Relaxed structures from a DFT study of interstitial Ti at the perfect screw dislocation in Si (Fd-3m)

They can include metastable forms and reference structures, such as a clean host or a free molecule. Learned potentials proposed many of the starting structures, and made any amorphous part.

The defect in the dipole's cell (Si576Ti, charge +2, net moment 0.8 μB), relaxed in r2SCAN:
577
Lattice="20.3435 -18.8596 1.9249 19.8426 18.8596 -1.9245 0 0 15.3992" pbc="T T T"
Si 28.885 9.818 -0.959
Si 13.284 8.955 -0.691
Si 26.651 9.078 -0.74
Si 13.277 6.601 -0.625
Si 15.504 9.761 -0.553
Si 24.407 13.013 -0.581
Si 17.76 5.874 -0.462
Si 24.43 5.928 -0.532
Si 19.977 6.681 -0.451
Si 19.97 9.039 -0.495
Si 22.19 9.845 -0.538
Si 15.508 12.118 -0.521
Si 22.185 12.205 -0.486
Si 17.723 12.927 -0.445
Si 17.789 3.519 -0.318
Si 17.706 15.283 -0.311
Si 19.913 16.103 -0.291
Si 15.737 0.362 -0.024
Si 39.073 0.386 0.01
Si 19.851 18.454 -0.038
Si 13.571 -0.452 0.05
Si 5.591 0.441 0.079
Si 28.773 0.535 0.29
Si 24.639 -3.511 0.401
Si 13.503 -2.812 0.361
Si 5.483 2.785 0.359
Si 34.528 3.477 0.387
Si 26.859 -2.709 0.549
Si 32.313 2.655 0.505
Si 11.316 -3.7 0.643
Si 7.715 3.507 0.609
Si 11.305 -6.02 0.717
Si 7.707 5.881 0.705
Si 29.146 -6.683 0.843
Si 30.009 6.678 0.844
Si 30.019 9.037 0.917
Si 9.051 -6.682 1.04
Si 9.924 9.009 0.973
Si 9.923 6.646 1.052
Si 31.372 -5.941 1.178
Si 27.743 3.689 1.237
Si 27.759 6.009 1.162
Si 12.162 9.746 1.194
Si 25.539 9.858 1.23
Si 31.376 -3.58 1.265
Si 14.407 5.84 1.347
Si 25.54 12.221 1.294
Si 6.759 -2.663 1.376
Si 12.201 2.675 1.351
Si 16.629 6.639 1.44
Si 23.318 6.708 1.405
Si 16.625 8.996 1.389
Si 23.314 9.067 1.37
Si 18.844 9.802 1.431
Si 14.383 12.895 1.393
Si 4.54 -3.484 1.498
Si 33.593 -2.816 1.532
Si 25.562 2.794 1.533
Si 14.421 3.482 1.495
Si 21.1 5.904 1.481
Si 18.837 12.159 1.476
Si 21.053 12.967 1.463
Si 10.283 -0.549 1.603
Si 18.913 2.735 1.641
Si 21.123 3.546 1.622
Si 21.026 15.321 1.607
Si 33.531 -0.47 1.841
Si 23.339 -0.381 1.928
Si 2.196 0.416 1.909
Si 12.402 0.352 1.885
Si 18.991 0.385 1.919
Si 25.504 0.436 1.863
Si 35.735 0.359 1.92
Si 16.784 -0.431 1.962
Si 6.67 -0.338 2.028
Si 19.154 -16.121 2.176
Si 21.365 -15.306 2.199
Si 21.279 -3.539 2.213
Si 16.832 -2.785 2.191
Si 21.346 -12.95 2.333
Si 19.089 -6.698 2.341
Si 14.619 -3.587 2.292
Si 23.489 -2.724 2.263
Si 35.665 2.705 2.259
Si 4.358 3.574 2.284
Si 16.883 -12.217 2.373
Si 23.565 -12.149 2.409
Si 16.875 -9.858 2.424
Si 23.564 -9.791 2.442
Si 19.097 -9.056 2.383
Si 14.631 -5.942 2.422
Si 21.307 -5.894 2.353
Si 14.66 -13.02 2.462
Si 25.789 -6.633 2.516
Si 10.152 -2.772 2.511
Si 31.155 3.492 2.54
Si 12.412 -9.087 2.621
Si 25.783 -8.988 2.58
Si 12.415 -6.738 2.629
Si 28.038 -3.508 2.583
Si 28.025 -5.873 2.704
Si 8.809 2.866 2.656
Si 31.154 5.857 2.688
Si 28.797 0.57 2.779
Si 8.706 0.561 2.932
Si 28.889 9.837 2.895
Si 7.931 -5.863 3.031
Si 11.056 5.845 3.044
Si 32.513 -6.767 3.109
Si 28.911 2.875 3.065
Si 26.653 6.737 3.139
Si 26.656 9.089 3.132
Si 7.943 -3.495 3.152
Si 30.261 -2.817 3.177
Si 11.057 3.479 3.185
Si 13.28 6.629 3.233
Si 13.275 8.991 3.169
Si 24.438 5.935 3.325
Si 15.502 9.772 3.299
Si 22.188 9.838 3.31
Si 15.497 12.128 3.332
Si 24.406 12.999 3.261
Si 34.722 -3.61 3.443
Si 17.754 5.866 3.387
Si 19.973 6.675 3.396
Si 19.968 9.032 3.353
Si 22.185 12.196 3.361
Si 17.714 12.935 3.409
Si 3.391 -2.718 3.482
Si 15.561 2.696 3.475
Si 17.777 3.509 3.529
Si 24.457 3.578 3.459
Si 17.691 15.292 3.546
Si 36.928 -2.793 3.554
Si 22.248 2.768 3.565
Si 19.901 16.106 3.566
Si 26.783 -0.332 3.732
Si 3.237 -0.378 3.826
Si 36.883 -0.441 3.798
Si 15.604 0.354 3.835
Si 39.085 0.383 3.845
Si 19.825 18.455 3.842
Si 13.379 -0.459 3.932
Si 20.12 -0.399 3.87
Si 5.402 0.436 3.901
Si 22.317 0.419 3.852
Si 32.508 0.359 3.852
Si 30.399 -0.593 3.995
Si 22.492 -16.093 4.1
Si 18.036 -15.342 4.136
Si 17.956 -3.566 4.13
Si 20.169 -2.752 4.112
Si 24.644 -3.484 4.244
Si 13.488 -2.803 4.21
Si 5.468 2.795 4.211
Si 34.526 3.493 4.24
Si 18.01 -12.985 4.276
Si 24.686 -12.931 4.337
Si 20.229 -12.178 4.268
Si 20.223 -9.819 4.31
Si 15.757 -6.722 4.334
Si 22.441 -6.655 4.301
Si 17.976 -5.922 4.261
Si 13.541 -12.235 4.43
Si 15.759 -9.079 4.365
Si 22.445 -9.015 4.353
Si 24.663 -5.848 4.397
Si 26.863 -2.662 4.362
Si 32.307 2.69 4.368
Si 26.908 -12.151 4.509
Si 13.54 -9.882 4.498
Si 26.908 -9.796 4.521
Si 11.256 -3.523 4.458
Si 7.654 3.684 4.496
Si 11.264 -5.897 4.553
Si 7.667 6.003 4.57
Si 29.145 -6.69 4.694
Si 30.019 6.668 4.675
Si 29.137 -9.048 4.768
Si 9.926 9.022 4.823
Si 30.02 9.028 4.757
Si 9.048 -6.661 4.898
Si 9.919 6.664 4.897
Si 31.398 -6.033 5.014
Si 27.797 5.919 5.01
Si 31.404 -3.715 5.078
Si 27.808 3.56 5.083
Si 12.154 9.775 5.07
Si 25.528 9.874 5.083
Si 6.77 -2.695 5.197
Si 12.21 2.646 5.228
Si 14.406 5.827 5.194
Si 16.625 8.995 5.237
Si 23.31 9.069 5.22
Si 25.529 12.228 5.151
Si 4.549 -3.503 5.337
Si 14.429 3.465 5.348
Si 21.095 5.906 5.329
Si 16.628 6.636 5.29
Si 23.311 6.711 5.252
Si 18.846 9.801 5.279
Si 18.842 12.159 5.32
Si 14.377 12.904 5.252
Si 21.061 12.969 5.31
Si 33.592 -2.843 5.371
Si 25.596 2.794 5.381
Si 8.687 0.531 5.453
Si 18.907 2.735 5.485
Si 21.117 3.551 5.463
Si 21.038 15.327 5.451
Si 33.67 -0.489 5.676
Si 6.569 -0.372 5.733
Si 18.974 0.384 5.737
Si 25.757 0.456 5.711
Si 16.783 -0.434 5.76
Si 23.514 -0.361 5.782
Si 2.189 0.414 5.811
Si 35.823 0.36 5.78
Si 12.298 0.322 5.879
Si 19.169 -16.125 6.023
Si 21.378 -15.313 6.047
Si 16.826 -2.784 6.029
Si 14.614 -3.591 6.136
Si 21.303 -3.522 6.067
Si 23.523 -2.706 6.122
Si 35.684 2.703 6.092
Si 4.355 3.574 6.142
Si 21.354 -12.956 6.182
Si 16.887 -12.207 6.223
Si 19.103 -9.046 6.236
Si 19.099 -6.688 6.194
Si 21.32 -5.88 6.205
Si 14.667 -13.009 6.317
Si 23.573 -12.153 6.26
Si 16.881 -9.849 6.276
Si 23.566 -9.796 6.291
Si 14.632 -5.945 6.262
Si 12.408 -9.081 6.44
Si 25.792 -9.013 6.424
Si 12.408 -6.725 6.43
Si 25.788 -6.65 6.359
Si 28.007 -3.495 6.403
Si 30.32 -0.579 6.445
Si 8.818 2.753 6.363
Si 31.13 3.515 6.391
Si 28.01 -5.864 6.546
Si 10.161 -2.882 6.504
Si 31.15 5.874 6.536
Si 28.887 9.818 6.737
Si 10.263 -0.577 6.782
Si 7.915 -5.86 6.891
Si 30.249 -2.863 6.903
Si 11.039 5.842 6.886
Si 32.495 -6.727 7.006
Si 7.913 -3.495 7.032
Si 28.93 2.803 6.994
Si 11.026 3.474 7.007
Si 26.65 6.726 6.951
Si 13.281 8.961 7.008
Si 26.654 9.076 6.963
Si 13.275 6.606 7.074
Si 15.5 9.766 7.147
Si 24.409 13.01 7.121
Si 17.761 5.873 7.238
Si 24.435 5.931 7.164
Si 19.978 6.68 7.248
Si 19.971 9.038 7.205
Si 22.192 9.844 7.161
Si 15.502 12.124 7.177
Si 22.187 12.203 7.214
Si 34.701 -3.603 7.303
Si 3.412 -2.72 7.322
Si 15.579 2.702 7.333
Si 24.449 3.576 7.293
Si 17.719 12.928 7.254
Si 36.908 -2.789 7.416
Si 22.24 2.768 7.402
Si 17.789 3.519 7.381
Si 17.699 15.284 7.385
Si 19.909 16.103 7.407
Si 32.307 0.312 7.493
Si 22.302 0.414 7.64
Si 13.568 -0.453 7.749
Si 3.37 -0.376 7.682
Si 20.092 -0.401 7.688
Si 36.85 -0.44 7.7
Si 15.734 0.361 7.673
Si 39.044 0.384 7.72
Si 19.847 18.455 7.658
Si 26.816 -0.312 7.767
Si 5.594 0.441 7.78
Si 28.986 0.63 7.895
Si 22.486 -16.091 7.964
Si 18.048 -15.337 7.979
Si 17.947 -3.561 7.974
Si 20.159 -2.752 7.953
Si 18.016 -12.982 8.122
Si 20.234 -12.175 8.114
Si 17.969 -5.918 8.109
Si 24.672 -3.481 8.101
Si 13.502 -2.811 8.061
Si 32.336 2.644 8.139
Si 5.484 2.786 8.059
Si 34.547 3.469 8.073
Si 24.688 -12.929 8.197
Si 20.227 -9.817 8.158
Si 15.756 -9.074 8.215
Si 22.449 -9.012 8.201
Si 15.749 -6.718 8.184
Si 22.449 -6.652 8.152
Si 24.673 -5.846 8.246
Si 13.534 -12.214 8.276
Si 13.528 -9.853 8.345
Si 11.316 -3.7 8.343
Si 26.9 -2.664 8.25
Si 7.715 3.509 8.309
Si 26.903 -12.129 8.407
Si 26.907 -9.778 8.398
Si 11.305 -6.019 8.416
Si 7.708 5.883 8.404
Si 29.14 -6.669 8.538
Si 30.001 6.672 8.521
Si 29.142 -9.034 8.619
Si 30.017 9.034 8.615
Si 9.052 -6.682 8.741
Si 9.923 9.015 8.669
Si 9.923 6.65 8.75
Si 31.347 -5.885 8.88
Si 27.75 3.658 8.9
Si 27.757 5.987 8.862
Si 12.158 9.762 8.886
Si 25.542 9.852 8.933
Si 31.319 -3.498 8.975
Si 12.201 2.675 9.049
Si 14.407 5.839 9.043
Si 25.542 12.216 8.997
Si 6.761 -2.663 9.076
Si 16.628 6.641 9.138
Si 23.319 6.708 9.102
Si 16.624 8.998 9.086
Si 23.315 9.066 9.07
Si 18.844 9.802 9.129
Si 14.374 12.914 9.084
Si 4.543 -3.486 9.198
Si 33.554 -2.801 9.216
Si 25.56 2.802 9.227
Si 14.422 3.482 9.192
Si 21.101 5.903 9.179
Si 18.837 12.159 9.172
Si 21.054 12.966 9.161
Si 10.283 -0.55 9.303
Si 18.914 2.734 9.338
Si 21.125 3.546 9.314
Si 21.027 15.321 9.303
Si 33.416 -0.456 9.496
Si 25.528 0.445 9.545
Si 23.357 -0.38 9.619
Si 2.193 0.416 9.606
Si 12.402 0.352 9.584
Si 18.99 0.383 9.606
Si 35.655 0.367 9.623
Si 16.782 -0.432 9.655
Si 6.674 -0.339 9.727
Ti 30.945 1.003 9.816
Si 19.153 -16.123 9.881
Si 21.365 -15.307 9.903
Si 21.283 -3.538 9.91
Si 16.831 -2.786 9.888
Si 21.346 -12.95 10.034
Si 19.09 -6.698 10.04
Si 14.618 -3.588 9.991
Si 23.495 -2.724 9.958
Si 35.649 2.707 9.964
Si 4.358 3.574 9.985
Si 14.657 -13.025 10.15
Si 16.882 -12.22 10.07
Si 23.564 -12.148 10.109
Si 16.874 -9.86 10.123
Si 23.565 -9.788 10.142
Si 19.097 -9.057 10.083
Si 14.63 -5.944 10.12
Si 21.309 -5.893 10.052
Si 25.791 -6.626 10.217
Si 10.152 -2.773 10.211
Si 12.411 -9.089 10.318
Si 25.785 -8.983 10.28
Si 12.414 -6.74 10.329
Si 28.032 -3.497 10.289
Si 31.086 3.536 10.286
Si 28.029 -5.866 10.409
Si 8.81 2.867 10.355
Si 31.141 5.896 10.387
Si 8.708 0.561 10.632
Si 28.888 9.83 10.595
Si 7.931 -5.865 10.732
Si 11.056 5.846 10.742
Si 32.502 -6.744 10.797
Si 28.712 0.486 10.758
Si 28.85 2.867 10.796
Si 26.655 6.715 10.844
Si 26.658 9.074 10.836
Si 7.943 -3.496 10.853
Si 11.058 3.48 10.884
Si 13.281 6.629 10.927
Si 13.277 8.991 10.858
Si 30.228 -2.771 10.96
Si 24.433 5.934 11.026
Si 15.501 9.778 10.993
Si 22.188 9.837 11.009
Si 15.495 12.137 11.022
Si 24.405 13 10.96
Si 34.708 -3.586 11.133
Si 17.754 5.866 11.085
Si 19.973 6.674 11.094
Si 19.968 9.032 11.052
Si 22.185 12.196 11.06
Si 17.715 12.937 11.103
Si 36.921 -2.789 11.247
Si 3.392 -2.718 11.179
Si 15.562 2.695 11.173
Si 17.777 3.509 11.226
Si 24.449 3.579 11.155
Si 17.694 15.294 11.237
Si 22.241 2.768 11.261
Si 19.904 16.106 11.259
Si 3.24 -0.378 11.52
Si 26.671 -0.393 11.481
Si 36.864 -0.437 11.48
Si 15.605 0.353 11.531
Si 22.296 0.416 11.53
Si 39.072 0.385 11.531
Si 19.829 18.456 11.526
Si 13.379 -0.46 11.631
Si 20.105 -0.403 11.557
Si 5.404 0.436 11.597
Si 32.487 0.32 11.694
Si 22.492 -16.093 11.801
Si 18.028 -15.346 11.839
Si 17.951 -3.57 11.827
Si 20.163 -2.756 11.807
Si 24.622 -3.501 11.949
Si 13.488 -2.804 11.909
Si 5.47 2.795 11.91
Si 34.5 3.484 11.938
Si 18.003 -12.989 11.976
Si 24.686 -12.931 12.036
Si 20.224 -12.182 11.968
Si 20.218 -9.824 12.01
Si 15.753 -6.727 12.033
Si 22.434 -6.663 12.002
Si 17.972 -5.926 11.959
Si 30.326 -0.616 12.035
Si 13.547 -12.244 12.125
Si 15.755 -9.085 12.064
Si 22.44 -9.022 12.053
Si 24.655 -5.861 12.1
Si 26.845 -2.709 12.085
Si 32.265 2.679 12.113
Si 26.908 -12.151 12.208
Si 13.534 -9.887 12.197
Si 26.909 -9.796 12.22
Si 11.255 -3.525 12.158
Si 7.655 3.683 12.195
Si 11.263 -5.9 12.253
Si 7.667 6.002 12.269
Si 29.148 -6.692 12.395
Si 30.004 6.655 12.395
Si 29.139 -9.05 12.468
Si 9.929 9.018 12.522
Si 30.013 9.021 12.46
Si 9.047 -6.665 12.599
Si 9.92 6.661 12.596
Si 31.402 -6.036 12.719
Si 27.788 5.885 12.724
Si 31.418 -3.717 12.8
Si 27.778 3.508 12.849
Si 12.161 9.759 12.764
Si 25.527 9.873 12.78
Si 25.528 12.228 12.849
Si 6.77 -2.695 12.896
Si 12.211 2.646 12.927
Si 14.406 5.828 12.89
Si 16.624 8.997 12.932
Si 23.309 9.069 12.92
Si 4.549 -3.502 13.035
Si 14.43 3.465 13.047
Si 21.093 5.906 13.029
Si 16.628 6.637 12.987
Si 23.309 6.711 12.954
Si 18.845 9.802 12.977
Si 18.841 12.161 13.018
Si 14.386 12.899 12.953
Si 21.06 12.97 13.008
Si 33.605 -2.846 13.083
Si 25.554 2.778 13.089
Si 21.038 15.328 13.148
Si 8.688 0.531 13.152
Si 18.904 2.735 13.184
Si 21.114 3.55 13.164
Si 6.568 -0.372 13.432
Si 18.97 0.382 13.432
Si 25.642 0.436 13.415
Si 33.711 -0.503 13.465
Si 16.78 -0.435 13.458
Si 23.43 -0.381 13.477
Si 2.192 0.415 13.501
Si 35.852 0.365 13.474
Si 12.3 0.322 13.578
Si 19.162 -16.125 13.725
Si 21.374 -15.315 13.747
Si 16.823 -2.786 13.728
Si 14.612 -3.594 13.835
Si 21.282 -3.535 13.767
Si 23.495 -2.724 13.823
Si 35.661 2.703 13.8
Si 4.355 3.573 13.84
Si 21.351 -12.958 13.881
Si 16.878 -12.217 13.925
Si 19.095 -9.055 13.935
Si 19.089 -6.697 13.894
Si 21.308 -5.892 13.905
Si 14.651 -13.017 14.023
Si 23.57 -12.157 13.959
Si 16.872 -9.858 13.976
Si 23.564 -9.8 13.991
Si 14.629 -5.95 13.961
Si 12.404 -9.09 14.143
Si 25.791 -9.02 14.124
Si 12.405 -6.732 14.13
Si 25.784 -6.658 14.061
Si 28.009 -3.516 14.122
Si 8.819 2.753 14.062
Si 31.096 3.487 14.144
Si 10.161 -2.882 14.204
Si 28.012 -5.882 14.252
Si 31.131 5.857 14.255
Si 10.265 -0.577 14.481
Si 30.419 -0.604 14.484
Si 7.914 -5.86 14.59
Si 30.263 -2.92 14.648
Si 11.04 5.84 14.586
Si 32.511 -6.751 14.698
Si 7.913 -3.495 14.731
Si 11.027 3.473 14.706
Si 26.644 6.727 14.653
Si 28.899 2.751 14.773
Si 34.724 -3.608 15.01
Si 3.411 -2.719 15.02
Si 15.579 2.704 15.033
Si 24.438 3.573 15.008
Si 36.928 -2.79 15.112
Si 22.228 2.765 15.106
Si 32.44 0.321 15.321
Si 3.366 -0.376 15.378
Si 20.072 -0.405 15.393
Si 26.66 -0.385 15.427
Si 36.892 -0.44 15.389
Si 22.273 0.413 15.353
Si 22.487 -16.091 15.661
Si 18.033 -15.339 15.678
Si 17.94 -3.565 15.676
Si 20.15 -2.756 15.656
Si 18.01 -12.985 15.823
Si 20.229 -12.181 15.813
Si 17.963 -5.923 15.809
Si 24.687 -12.931 15.896
Si 20.221 -9.824 15.858
Si 15.749 -9.082 15.916
Si 22.442 -9.023 15.901
Si 15.743 -6.724 15.884
Si 22.435 -6.666 15.851
Si 24.657 -5.869 15.946
Si 13.521 -12.229 15.987
Si 13.521 -9.864 16.047
Si 26.903 -12.133 16.106
Si 26.906 -9.783 16.098
Si 29.143 -9.045 16.32
